HISS predicts that an O vacancy near the interface of SiO2 on the polar faces of 4H-SiC (model 3) (5.3 Å into the amorphous SiO2 from interface 1, the Si face, (0001), of 4H-SiC against SiO2, at a site bonded to 2 Si) (remark: one site in one model; a metastable level in HSE06; not converged with the cell's size; the same calculation in HSE06 missed its lab check) has an ε(+2/+1) − E_VBM, 4H-SiC of 2.48 eV.